First-principles data

| formula | symmetry | method | mean atomic volume [Å³/atom] |
|---|---|---|---|
| ThRhAl | P-62m | SevenNet-0 (machine-learned potential) | 21 |
| SnSi2 | Imm2 | BLYP | 27 |
| Mg2Cd2ZnS3Se2 | P1 | DFT-PBEsol | 24 |
| HfZrGe2O8 | I-4m2 | SevenNet-l3i5+D3(BJ) (machine-learned potential) | 12 |